DFT results

Compound; System; Theory; Remark; Transition level above valence band of 4H-SiC (+3/+1) [eV]; Transition level above valence band of 4H-SiC (+2/+1) [eV]
an O vacancy with added H near the interface of SiO2 on the polar faces of 4H-SiC; 3.1 Å into the amorphous SiO2 from interface 1, the Si face, (0001), of 4H-SiC against SiO2; TASK; "one site in one model; one charge is only metastable; the passivant doesn't stay bonded at the defect; the same calculation in HSE06 missed its lab check"; -0.86; -1.96